## Zn6Se2Te3S (P1)
PBEsol results
remark: doubtful
mean electronic relative permittivity: 8.195
long-wavelength refractive index (mean over directions): 2.863

## Cd2MgZn3S2Se4 (P1)
HSE06 results
formation energy: -0.9 eV/atom

## SrAl2S4 (#97)
PBEsol results
elastic constant C33: 127.0 GPa
elastic constant C44: 25.10 GPa
Poisson's ratio (Hill average): 0.241
longitudinal speed of sound in a polycrystal: 5.099 km/s
transverse speed of sound in a polycrystal: 2.980 km/s
elastic Debye temperature: 347.2 K

## BeNa2I3Br (#8)
r2SCAN results
static dielectric constant: 6